First-principles data

compound & system & functional & ²⁷Al quadrupolar coupling constant [MHz] & ∫(ρ↑ − ρ↓) dV over the atom's Voronoi cell [electrons] \\
\hline
aluminum nitride (AlN) & nearest-neighbor $\mathrm{Ge_{Al}}$–$\mathrm{V_{N}}$ pair, charge +1, spin 1/2, about Cs symmetry, nucleus: Al with 4 N at 1.88 to 1.90 Å, 6.17 Å from the atom with the most spin, mean of 2 alike & r²SCAN on HSE06 geometries & 1.52 & 0.006 \\